Computed values

Within PBEsol, SnCu2Ag [P-6m2] (-1.6% biaxial strain in the (0001) plane) is found to have an atomic volume of 17.1 Å³/atom.
Hf2CaPbO6 [I-42m] was studied in PBE, where its computed band-gap energy equals 3.38 eV.